With DFT-HSE06, we obtain for interstitial H near the SiO$_{2}$/4H-SiC interfaces on both polar faces (model 3) (a-SiO$_{2}$ on 4H-SiC(0001), Si face, interface 1, 1.2 Å into the SiO$_{2}$, neighbours 1 C at q = +1, 1 Si at q = -1) (remark: one site in one model; this method missed its lab check) a trap energy E$_{T}$ − E$_{V}$ for the +1/0 transition, with E$_{V}$ of 4H-SiC of 1.76 eV, an energy of the 4H-SiC CBM above the +1/0 transition level of 1.37 eV, a (+1/0) charge transition level above the a-SiO$_{2}$ VBM of 4.32 eV, a CTL (+1/0) depth below the a-SiO$_{2}$ CBM of 3.15 eV, a trap energy E$_{T}$ − E$_{V}$ for the 0/-1 transition, with E$_{V}$ of 4H-SiC of 2.72 eV and an energy of the 4H-SiC CBM above the 0/-1 transition level of 0.41 eV.

With B3LYP-D4/C-PCM, we obtain for the aqueous reaction of water with the SiGe model cluster Ge(SiH$_{3}$)(OH)$_{2}$-SiH$_{3}$ that breaks the Ge–Si bond (no additional explicit H2O molecules, 1 mol/L etchant, direct route without an adduct) (remark: this method missed its lab check; ωB97M-V's barriers for Ge and SiGe are far above those from measured etch rates) a free energy rise between the two structures that determine the ωB97M-V barrier (25 °C) of 194.9 kJ/mol.

With HSE06 on r2SCAN geometries, we obtain for an O atom (bonded to 1 In, 1 Ga and 1 Zn; 2.32 Å from the defect) at interstitial H (charge -1; as H on metal; nearest metals Zn at 1.7 Å, Zn at 1.7 Å, Ga at 2.9 Å, Zn at 3.1 Å and Ga at 3.4 Å) in a-In–Ga–Zn–O with cation ratio In:Ga:Zn = 1:3:6 (remark: such values missed their lab check; a learned potential made the glass; usually not the lowest form at this charge) a ¹⁷O quadrupole coupling C_Q (eQV_zz/h) of 5.78 MHz.

With optB86b-vdW on r2SCAN geometries, we obtain for chromium diffusing by the vacancy mechanism in Hf (P6$_{3}$/mmc) (Hf-site substitutional–vacancy pair, vacancy also on the Hf site) (remark: the same calculation in r2SCAN missed its lab check on differences between solutes) an activation energy for diffusion including vacancy formation, thermal equilibrium vacancies of 3.12 eV and an activation energy of diffusion at a fixed vacancy concentration of 0.80 eV.

With PBEsol on r2SCAN geometries, we obtain for an B atom dissolved interstitially in amorphous W$_{50}$Si$_{20}$N$_{30}$ (largest interstitial voids as initial sites, relaxed, arithmetic mean over sites) (remark: the same calculation in r2SCAN missed its lab check; a learned potential made the glass; the glass settled further at some sites; some hops end in hardly any well; single hops understate the barrier to diffusion) a minimum single-hop barrier of 0.97 eV and a transition-state solution energy for the easiest hop, relative to bulk boron of 0.91 eV.

Calculations on the aluminum self-interstitial ($\mathrm{Al_{i}}$) in alpha-Al$_{2}$O$_{3}$ (R-3c) (total magnetic moment 0 μB for q = +3 and 1 μB for q = +2) with DFT-HSE06 (remark: one charge is never the lowest (negative U)) yield a (3+/2+) level relative to the valence band maximum of 6.91 eV and a (3+/2+) level's depth below the conduction band minimum of 1.20 eV.

With r2SCAN+rVV10, we obtain for a free-standing wurtzite (P6_3mc) GaN(11-20) slab with 10 cation layers (3 H$_{2}$O adsorbed on each surface per 29 Å² cell) (remark: not checked against measurements) a ⟨d$_{M}$–NH$_{2}$⟩ for 1-coordinate surface NH$_{2}$ of 1.87 Å, an average Bader charge per surface NH$_{2}$ with 1 cation neighbor of -0.53 e, a ⟨d$_{M}$–NH$_{3}$⟩ for 1-coordinate surface NH$_{3}$ of 2.01 Å, an average Bader charge per surface NH$_{3}$ with 1 cation neighbor of 0.12 e, an average metal–oxygen bond distance for surface O bonded to 2 cations of 1.82 Å and an average Bader charge on surface O atoms bonded to 2 cations of -1.29 e.

Calculations on an O atom (bonded to 1 In, 2 Ga and 1 Zn; 3.80 Å from the defect) at interstitial H (charge +1; as a hydroxyl; nearest metals Ga at 2.2 Å, Ga at 2.4 Å, Zn at 2.5 Å, In at 3.0 Å and In at 3.0 Å) in a-In–Ga–Zn–O with cation ratio In:Ga:Zn = 3:2:1 with DFT-r2SCAN (remark: not checked against measurements; a learned potential made the glass; without the cell's charged background, about 0.2 eV higher per unit of positive charge; with the core hole its sign may differ) yield an initial-state contribution to the O 1s binding energy shift from the average over O atoms in the defect-free film of 0.43 eV and an initial-state ΔBE(O 1s) vs. the same atom without the defect of 0.03 eV.

With PBE0-D3(BJ)/SMD//B3LYP-D4 with 12 explicit outer waters, we obtain for the acid dissociation [B(C$_{2}$O$_{4}$)(OH)(H$_{2}$O)] ⇌ [B(C$_{2}$O$_{4}$)(OH)$_{2}$]⁻ + H⁺ in water (ligand, in any protonation state: oxalate) (remark: the same calculation in ωB97M-V/SMD missed its lab check; the method's mean absolute error on like measurements is 2.2 log units; a species often fell apart among outer waters) a negative base-10 logarithm of the acid dissociation constant at 25 °C of 2.2.

Calculations on the reaction Mo(CH2CHCH2)Cp(CO)2* → Mo(CH2CCH2)Cp(CO)2* + H* on Mo(111) with harmonic transition-state theory on RPBE//rev-vdW-DF2 (remark: the barrier may be far too high, as the path may not begin at the reactant's lowest pose) yield a base-10 logarithm of the forward reaction rate constant in s⁻¹ at 200 °C of 5.0, a base-10 logarithm of the forward reaction rate constant in s⁻¹ at 300 °C of 6.5, a base-10 logarithm of the forward reaction rate constant in s⁻¹ at 400 °C of 7.6, a log₁₀(k_−1/s⁻¹), reverse step, per site with θ = 1 for each reacting adsorbate, T = 300 °C of 0.4 and a log10 of the probability of reaction per surface impingement from the gas at 300 °C of 0.0.

With DFT-r2SCAN, we obtain for tungsten-site hafnium ($\mathrm{Hf_{W}}$) in tungsten nitride (W$_{2}$N) (I4$_{1}$/amd) (remark: not checked against measurements; the host's order may not be its lowest; the ideal crystal is unstable in this method) a Hf impurity formation energy, referenced to bulk Hf and bulk W of -2.31 eV.

With rev-vdW-DF2, we obtain for SiH$_{2}$I on Si-terminated tetragonal WSi$_{2}$(112) with 14.5 preadsorbed F atoms per nm² (slab area 1.24 × 10⁻¹⁴ cm² per cell) (remark: the surface itself rearranges; the layer rearranges into a lower form than its reference; the layer has a lower arrangement that the search missed; may include a further rebuilding of the surface) a shortest adsorbate-surface Si-Si bond length of 2.40 Å, a silicon–hydrogen bond length in the adsorbate of 1.49 Å and a silicon–iodine bond length in the adsorbate of 2.48 Å.